Simulation summary

optB88-vdW run on monoclinic Pt4Pd3Al (space group No. 12), cadmium replacing aluminum (Cd_Al), 1 of 4 replaced finished: electronic density of states near the Fermi level (within about 0.4 eV) = 1.015 states/eV per atom
HSE06 run on tetragonal KLiCrO4 (space group No. 82), (100) surface plane, film thickness 13.8 Å finished: surface energy σ = 0.22 J/m2
r2SCAN run on tetragonal BaIrNiSi2 (space group No. 119) finished: lattice parameter a = 3.968 Å, unit-cell parameter c = 12.79 Å, crystallographic density D_x = 7.327 g cm⁻³, average nearest-neighbour interatomic distance = 2.549 Å, min. internuclear distance = 2.327 Å
r2SCAN run on orthorhombic Si5Ge3Sn2 (space group No. 44), neutral germanium-on-tin antisite (Ge_Sn) (next to 2 Ge and 2 Si), simulation box of 30 atoms finished: average outward displacement of the defect's nearest neighbors = -0.134 Å, largest displacement of a host atom = 0.135 Å
r2SCAN run on orthorhombic Hf2Zn3Al3 (space group No. 47), gallium replacing zinc (Ga_Zn) (next to 4 Al, 4 Hf and 4 Zn), 1 of 12 replaced finished: electronic density of states near the Fermi level (within about 0.4 eV) = 0.262 states/eV per atom
SG4 run on orthorhombic IrIn3 (space group No. 62), (100) surface plane, film thickness 11.2 Å (remark: doubtful: it includes the strain energy of another functional's geometry) finished: surface energy σ = 1.31 J/m2
MACE-MPA-0 (machine-learned potential) run on cubic AgS2 (space group No. 205), neutral silver vacancy (V_Ag), supercell of 24 atoms, under sulfur-rich conditions finished: E_form = 0.69 eV
PET-OMAD-S (machine-learned potential) run on tetragonal WRu2Ga (space group No. 123) finished: lowest optical-branch frequency at the BZ center (negative for an imaginary mode) = 151.0 cm-1